At the GGA-PBEsol level, a neutral Cd monovacancy (V(Cd)) (site 6 of 7) in Cd7ZnSe5Te3 in P3m1, trigonal (48-atom cell, μ_i = μ_i(pure element)) shows a defect formation energy of 2.12 eV.